Calculated properties

Calculations on the reaction GeH4(g) + Cl* → H* + GeH3Cl(g) (exchange with a surface group; the two bonds swap partners) at a surface Si atom on Cl-covered Si(001)-2×1, strained by −3.0% in its plane (lateral cell area of 2.22 nm²) with HSE06-D3(BJ)//r2SCAN+rVV10 (remark: not checked against measurements) yield an adsorption energy before reaction (negative if bound) of -0.19 eV, a reaction energy (from the separated reactants to the separated products) of 0.25 eV and a reaction energy (from the separated reactants to the adsorbed products, before desorption) of 0.38 eV. Calculations on the reaction Si-N + H2 → Si-H + H-N of one molecule with one Si-N bond in amorphous SiOCN with 11% H (modelled as Si40O40N18C10H14) (at one 1.73 Å bond picked as typical, with the attacked Si bonded to 2 O, 1 N and 1 C, and the leaving N to 3 Si at angles of 116° and 118° to the bond) with rev-vdW-DF2 on r2SCAN+rVV10 geometries (remark: the same calculation in r2SCAN+rVV10 missed its lab check on reaction energies; the glass is a bond-switching model; the attacked bond doesn't fully break) yield a reaction energy (from the free gas and the empty glass, negative if favourable) of 1.69 eV. Calculations on a Ga atom (neighbours O at 1.87, 1.92, 1.92 and 1.92 Å; nearest metal Ga at 2.77 Å; 1.81 Å from the defect) at an O vacancy (charge +1; the missing O was bonded to 3 Ga; nearest metals Ga at 1.5 Å, Ga at 1.8 Å, Ga at 2.3 Å, Ga at 3.2 Å and Ga at 3.3 Å) in Ga2O3 in the amorphous state with HSE06 on r2SCAN geometries (remark: a learned potential made the glass; this form is never the stable one in HSE06) yield a net s spin on the atom (in its PAW sphere) of 0.041 electrons, a net p spin on the atom (in its PAW sphere) of 0.071 electrons and a net d spin on the atom (in its PAW sphere) of 0.018 electrons. Calculations on I/Pt(111) with 1.2 I atoms nm⁻² adsorbed on the originally clean surface (A = 0.80 nm² per surface cell) with r2SCAN+rVV10 (remark: r2SCAN+rVV10's magnetism here may be an artefact) yield a mean Bader charge before the modification (surface Pt bonded to 1 I of the added atoms) of -0.05 e, a mean Bader charge after the modification (surface Pt bonded to 1 I of the added atoms) of -0.06 e, a mean length of the intact back bonds to Pt before the modification (surface Pt bonded to 1 I of the added atoms) of 2.782 Å and a mean length of the intact back bonds to Pt after the modification (surface Pt bonded to 1 I of the added atoms) of 2.818 Å.